First-principles data

At the DFT (PBEsol) level, wurtzite-structure Al0.67Sc0.33N with 16.7% of its cation sites occupied by La ((0001) film, equibiaxial strain 0%, one SQS realization, cell contents Al24Sc16La8N48) (remark: not checked against measurements) shows a lattice constant a of 3.419 Å and a c-axis lattice constant of 5.129 Å.